We ran GGA-PBE on a neutral Ge vacancy (site 1 of 2) in Ge5SiN8 (I-4) (28-atom cell) (remark: doubtful) and found that its max. atomic spin moment ms is 0.487 μ_B. When a (111) slab of CoSi2 (approx. thickness 12 Å, V instead of the outermost Si) is calculated with GGA-PBEsol (remark: doubtful), the max. atomic spin moment ms is 0.227 μ_B. When a 2D slab of rhombohedral CrCl3 (2-layer slab) is calculated with optB88-vdW, the max. atomic spin moment ms is 2.939 μ_B. We ran GGA-PBE on vanadium incorporated on the Ti sublattice in PX-phase PbTiO3 (x_V = 12.5%) (remark: doubtful) and found that its max. atomic spin moment ms is 0.624 μ_B. When Cd2Mn3Te5 (R3m) is calculated with GGA-PBE (remark: not the ground state), the max. atomic spin moment ms is 4.542 μ_B. When a neutral Zn vacancy in ZnSnN2 (R3m) (28-atom cell) is calculated with DFT-LDA, the max. atomic spin moment ms is 0.457 μ_B. When the (11-20) surface of AuCrO2 (R-3m) (6.1 Å film) is calculated with GGA-PBE, the max. atomic spin moment ms is 2.693 μ_B. We ran r²SCAN on Ni4TiSiO8 (F-43m) and found that its max. atomic spin moment ms is 1.625 μ_B.